Simulation summary

Ru(0001)-(2×2) with 0.25 ML of O in hcp sites, surface Ru atom (bonded to H and 9 Ru, and to C of the adsorbate; 1.2 Å below the adsorbate-free surface's top heavy atom) beside intact adsorbed Ru(EtCp)2, coverage 0.99 per nm² by PBEsol ΔSCF on r2SCAN+rVV10 geometries (remark: its lab check passed, but had no case like this) -> EB(Ru 3d5/2) (EF = 0, calibrated to one experimental line) 279.66 eV, ruthenium 3d5/2 core-electron binding energy shift (ΔCEBE) from the same level in the substrate -0.34 eV